Co2Fe9Mn (No. 123), point defect V_Fe⁰ (site 4 of 4), 24-site supercell, all Δμ = 0 relative to the elemental phases by PBEsol => defect formation energy 2.4 eV
Ti3WRu4 (R-3m), neutral Ru vacancy (next to 7 Ti and 1 W), 32-atom cell, from the pure elements by r2SCAN => defect formation energy 1.7 eV
Ga4Se3S (Pmn21), neutral Se vacancy (site 2 of 3), 32-atom cell, from the pure elements by r2SCAN (remark: doubtful: it includes the strain energy of another functional's geometry) => defect formation energy 3.0 eV
InSc2Y3N6 (No. 99), point defect Sc_Y⁰ (site 1 of 3), 48-site supercell, all Δμ = 0 relative to the elemental phases by PBEsol => defect formation energy -0.3 eV